First-principles data

crystal & symmetry & method & shortest Cu–S bond length [Å] & shortest Mn–S bond length [Å] \\
\hline
Cu3MnS4 & I-42m & r²SCAN & 2.26 & 2.26 \\